At the AM05 level, TaNb2Ru6Pt3 (C2/m) (remark: doubtful: it includes the strain energy of another functional's geometry) shows a ΔE_mix vs. P4/mmm NbRu2Pt and P4/mmm TaRu2Pt of 0.049 meV/atom.